First-principles data

r2SCAN meta-GGA gives SnTi4(21-1) (P21/m) a vacuum work function of 4.11 eV.

r2SCAN+DMFT at 600 K predicts that GaN3Ti4 (P63/mmc) has a DMFT magnetic-ion character of the band-edge states (lesser of the two edge values, 0 if there is no gap or a broad band defines it) of 0.00 %.

r2SCAN meta-GGA gives La12Ni6Zn (Im-3) an elastic shear modulus of 13 GPa and a modulus of elasticity of 35 GPa.

PBEsol+DMFT at 600 K with a fixed double counting, paramagnetic predicts that L12 Fe3Al (Pm-3m) has a DMFT spectral gap in the paramagnetic state of 0.0 eV, a correlation-induced mass enhancement calculated with DMFT of 4.11, a γ per formula unit (DMFT) of 116.6 mJ/(mol K²), a largest DMFT instantaneous local moment m_inst along the spin quantisation axis of 2.25 μ_B and a largest long-time local moment (z component, paramagnetic DMFT) of 1.65 μ_B. When Fe3Al (Fm-3m) is measured, the band gap is 0 eV (metallic, no gap).

r2SCAN meta-GGA gives H4MgSr (Cmc21) a calculated bandgap of 3.20 eV.

r2SCAN meta-GGA gives Sc3MgIr4 (R-3m) a net spin moment of 0.00 μB per atom.

r2SCAN meta-GGA gives AuNi4Sc(100) (F-43m) a vacuum work function of 4.79 eV.

r2SCAN meta-GGA gives NiO6TeTi (P42nm) a bulk modulus B of 199 GPa.